DFT results

[RPBE + transition-state theory with r2SCAN vibrations] Al5W in P6_322, hexagonal, 0.2 atomic percent excess aluminum (remark: the same calculation in r2SCAN missed its lab check on diffusion in compounds; a lower path may exist): local Arrhenius slope −kB ∂ln D/∂(1/T) at 300 °C for net-transport, non-tracer D of whole formula units along c = 4.72 eV, log10 Dc of whole formula units (Dc in cm²/s, net transport along c, not tracer) at 100 °C = -65.0, log10 Dc of whole formula units (Dc in cm²/s, net transport along c, not tracer) at 300 °C = -42.8, log10 Dc of whole formula units (Dc in cm²/s, net transport along c, not tracer) at 400 °C = -36.6
[r²SCAN] single H atom inserted into amorphous Ti37Al27C36, in one simulation cell, at the energetically most favorable site, 1.92, 1.94, 1.98 and 2.42 Å from neighboring Ti atoms (remark: a learned potential made the glass): H Bader charge = -0.68 e, approximate volume change per added H atom = 1.4 Å^3, max. displacement u_max of the host atoms (reached by Al) = 0.19 Å
[LC-ωPBE-D3(BJ)/SMD//B3LYP-D4] Ge-H oxidation of GeH(GeH3)2-H (Ge cluster model) by H2O2(aq), no further explicit waters, etchant at 1 mol/L, one-step oxidation (remark: this method missed its lab check; a closed shell was kept, though an open one is lower; B3LYP-D4 and ωB97M-V disagree, so the saddle may be misplaced; ωB97M-V's barriers for Ge and SiGe are far above those from measured etch rates): overall free-energy barrier ΔG‡ (25 °C, largest climb from the reactants or any earlier minimum) = 186.7 kJ mol⁻¹, log10 of the reaction rate per bond in 1/s from the Eyring equation at 25 °C with 1 M etchant = -19.9
[r²SCAN] glassy In2O3, In atom (neighbours O at 2.08, 2.13, 2.17 and 2.24 Å; H at 1.89 Å; nearest metal In at 3.17 Å; 1.88 Å from the defect) at an O vacancy holding one H (charge +1; as H on metal; the missing O was bonded to 3 In; nearest metals In at 1.9 Å, In at 2.0 Å, In at 2.9 Å, In at 3.6 Å and In at 3.7 Å) (remark: such values missed their lab check, which had only other elements; a learned potential made the glass): ¹¹⁵In quadrupolar coupling constant C_Q = -62 MHz, electric-field-gradient (EFG) asymmetry η = 0.40
[HSE] rhombohedral LaAlO3 in R-3c, rhombohedral, (v_{Al} + v_{O}) complex, lowest-energy configuration for each charge state (remark: rough, as the host's stress is far from linear; it may have changed its form; not checked against measurements): strain-induced shift in formation energy under -2% in-plane biaxial strain on (001), q = -1, EF = E_VBM = 16 meV
[r2SCAN+rVV10] single Mg atom on freestanding pristine monolayer 1T-ZrS2, at its adsorption site (remark: this method missed its lab check): atom-to-midplane distance of the sheet = 2.55 Å
[rev-vdW-DF2] the reaction Al(CH3)F* → Al(CH3)* + F* on Al/Ni-terminated NiAl(110): d(Al–F) at the transition state for the bond being cleaved = 2.80 Å, imaginary frequency of the transition state (magnitude, rigid slab) = 59 cm-1, net adsorbate charge at the transition state from Bader analysis = 0.03 e, E_ZPE(TS) − E_ZPE(IS) = -0.02 eV
[transition-state theory on r2SCAN+rVV10] hydroxylated monoclinic ZrO2(-111), with 4.5 bridging OH per nm², tetrakis(dimethylamido)hafnium adsorbed on a full inhibitor layer of acetylacetone (enol) (bound by Hacac + OH* → C5H7O2* + H2O; 3.0 per nm²), 1.33 nm² cell, gas at 10 Pa (remark: not checked against measurements; with estimated vibrations): log₁₀ of the equilibrium fractional surface coverage of the undissociated molecule at 250 °C, reactions excluded = -10.2